DFT results

r2SCAN gives Pb3Sn2S3TeSe in Cm (remark: doubtful: it includes the strain energy of another functional's geometry) an energy of mixing ΔE_mix (reference states: Pb3Sn2S3Se2 and Pb3Sn2S3Te2, both in space group R3m) of 5.617 meV per atom.